First-principles data

- Pb2ZrO2Se2 (space group I4/mmm): GGA-PBEsol K_0 90 GPa
- PuSi3 (space group Pm-3m, #221): HISS (remark: not the ground state; doubtful) K_0 101 GPa
- Ni2Ta3 (space group I4/mmm, #139): EAM (force field) K_0 138 GPa
- Ni4BGe (space group P4/mmm, #123), using the Ni4BSi cell parameters: HSE K_0 248 GPa
- TiZrSi (space group I4/mmm, #139): PET-OMat-S (machine-learned potential) K_0 125 GPa
- CoIrV2 (space group R-3m, #166): r²SCAN (remark: not the ground state; doubtful) K_0 222 GPa
- Zr6C (space group P-31m, #162): HISS K_0 112 GPa
- TiBi2SrO6 (space group R3, #146): MACE-MPA-0 (machine-learned potential) K_0 73 GPa
- ordered Mg0.25Hg0.25Zn0.5S0.75Se0.25 (space group Cm, #8): PET-OMat-S (machine-learned potential) K_0 57 GPa
- HgPbSe2 (space group P3m1, #156): PET-OMAD-S (machine-learned potential) K_0 44 GPa
- Ni2La3N3P2 (space group I4/mmm, #139): MACE-MPA-0 (machine-learned potential) K_0 117 GPa
- W7Ta (space group I4/mmm, #139): HSE K_0 315 GPa
- Ag7Ge (space group Fm-3m): PET-OMAD-S (machine-learned potential) K_0 110 GPa
- ScAsO3 (space group R3m, #160): MACE-MPA-0 (machine-learned potential) K_0 81 GPa
- L12 Ni3Sn: GGA-PBEsol K_0 189 GPa
- AlMg2 (space group C2/c, #15): GGA-PBEsol K_0 49 GPa
- CoMnP (space group P-62m, #189): SevenNet-l3i5 (machine-learned potential) K_0 128 GPa
- Ga2Ni2Se5 (space group P-3m1, #164): rVV10 K_0 46 GPa
- TiTa4Mo (space group F-43m): r²SCAN K_0 184 GPa
- Mo3Ta4 (space group P6/mmm, #191): HSE K_0 232 GPa
- Ba2AsH (space group P4/nmm, #129): GGA-PBEsol K_0 36 GPa
- HgTeSe2 (space group C2/m, #12): r2SCAN+D3(BJ) K_0 33 GPa
- NiPd5Mn6 (space group Immm, #71): PET-OMat-S (machine-learned potential) (remark: not the ground state) K_0 117 GPa
- CaLi2Ge (space group Fm-3m, #225): PET-OMAD-S (machine-learned potential) K_0 39 GPa